DFT results

When BaCuP (barium copper phosphide) [P6$_{3}$/mmc, hexagonal] is calculated with DFT-HSE06, the computed E$_{gap}$ is 0.0 eV.